formula, space group, theory, result
Pd15AuSn4, P4/mmm, r²SCAN, plasma energy ħω_p 2.50 eV; rms band velocity at the Fermi level 2.22 ×10⁵ m/s; product of electrical resistivity ρ and carrier mean free path λ 21.4 ×10⁻¹⁶ Ω m²; lowest free-carrier plasma energy 2.02 eV; max. plasma freq. 2.71 eV; electrical resistivity times electron mean free path (ρ·λ) for transport along the best axis 18.9 ×10⁻¹⁶ Ω m²
RuMoSi, No. 62, r²SCAN, plasma energy ħω_p 2.28 eV; rms band velocity at the Fermi level 2.39 ×10⁵ m/s; product of electrical resistivity ρ and carrier mean free path λ 24.6 ×10⁻¹⁶ Ω m²; lowest free-carrier plasma energy 2.07 eV; max. plasma freq. 2.49 eV; electrical resistivity times electron mean free path (ρ·λ) for transport along the best axis 21.7 ×10⁻¹⁶ Ω m²
Y8CSe4S3, No. 166, r²SCAN, plasma energy ħω_p 2.93 eV; rms band velocity at the Fermi level 4.83 ×10⁵ m/s; product of electrical resistivity ρ and carrier mean free path λ 30.2 ×10⁻¹⁶ Ω m²; lowest free-carrier plasma energy 2.54 eV; max. plasma freq. 3.10 eV; electrical resistivity times electron mean free path (ρ·λ) for transport along the best axis 27.4 ×10⁻¹⁶ Ω m²
SnTi4C2Te, No. 187, r²SCAN, plasma energy ħω_p 3.63 eV; rms band velocity at the Fermi level 4.00 ×10⁵ m/s; product of electrical resistivity ρ and carrier mean free path λ 15.9 ×10⁻¹⁶ Ω m²; lowest free-carrier plasma energy 2.07 eV; max. plasma freq. 4.20 eV; electrical resistivity times electron mean free path (ρ·λ) for transport along the best axis 11.9 ×10⁻¹⁶ Ω m²
AgPd4Sr, No. 216, r²SCAN, plasma energy ħω_p 4.15 eV; rms band velocity at the Fermi level 4.52 ×10⁵ m/s; product of electrical resistivity ρ and carrier mean free path λ 13.7 ×10⁻¹⁶ Ω m²
SrPd8Zn4, I4/mmm, r²SCAN, plasma energy ħω_p 4.34 eV; rms band velocity at the Fermi level 5.78 ×10⁵ m/s; product of electrical resistivity ρ and carrier mean free path λ 16.3 ×10⁻¹⁶ Ω m²; lowest free-carrier plasma energy 4.27 eV; max. plasma freq. 4.47 eV; electrical resistivity times electron mean free path (ρ·λ) for transport along the best axis 14.7 ×10⁻¹⁶ Ω m²
ordered Ga0.7Al0.3, No. 12, r²SCAN, plasma energy ħω_p 10.99 eV; rms band velocity at the Fermi level 14.8 ×10⁵ m/s; product of electrical resistivity ρ and carrier mean free path λ 6.34 ×10⁻¹⁶ Ω m²; lowest free-carrier plasma energy 10.24 eV; max. plasma freq. 11.72 eV; electrical resistivity times electron mean free path (ρ·λ) for transport along the best axis 5.71 ×10⁻¹⁶ Ω m²
Pu2ThRb3S6, No. 12, r²SCAN+rVV10, plasma energy ħω_p 0.65 eV; rms band velocity at the Fermi level 0.83 ×10⁵ m/s; product of electrical resistivity ρ and carrier mean free path λ 112 ×10⁻¹⁶ Ω m²; lowest free-carrier plasma energy 0.36 eV; max. plasma freq. 0.81 eV; electrical resistivity times electron mean free path (ρ·λ) for transport along the best axis 66.2 ×10⁻¹⁶ Ω m²
Zr6As2O, No. 12, r²SCAN, plasma energy ħω_p 2.74 eV; rms band velocity at the Fermi level 3.17 ×10⁵ m/s; product of electrical resistivity ρ and carrier mean free path λ 22.4 ×10⁻¹⁶ Ω m²; lowest free-carrier plasma energy 1.96 eV; max. plasma freq. 3.07 eV; electrical resistivity times electron mean free path (ρ·λ) for transport along the best axis 18.0 ×10⁻¹⁶ Ω m²
Y3Ni4Ga2, C2/m, r²SCAN, plasma energy ħω_p 3.45 eV; rms band velocity at the Fermi level 3.79 ×10⁵ m/s; product of electrical resistivity ρ and carrier mean free path λ 16.9 ×10⁻¹⁶ Ω m²; lowest free-carrier plasma energy 2.54 eV; max. plasma freq. 4.49 eV; electrical resistivity times electron mean free path (ρ·λ) for transport along the best axis 10.9 ×10⁻¹⁶ Ω m²
Mn3BaGe2, No. 194, r²SCAN, plasma energy ħω_p 2.87 eV; rms band velocity at the Fermi level 4.62 ×10⁵ m/s; product of electrical resistivity ρ and carrier mean free path λ 29.7 ×10⁻¹⁶ Ω m²; lowest free-carrier plasma energy 2.83 eV; max. plasma freq. 2.93 eV; electrical resistivity times electron mean free path (ρ·λ) for transport along the best axis 28.5 ×10⁻¹⁶ Ω m²
Cu2MgBa, No. 166, r²SCAN, plasma energy ħω_p 4.86 eV; rms band velocity at the Fermi level 6.18 ×10⁵ m/s; product of electrical resistivity ρ and carrier mean free path λ 14.2 ×10⁻¹⁶ Ω m²; lowest free-carrier plasma energy 3.55 eV; max. plasma freq. 5.39 eV; electrical resistivity times electron mean free path (ρ·λ) for transport along the best axis 12.2 ×10⁻¹⁶ Ω m²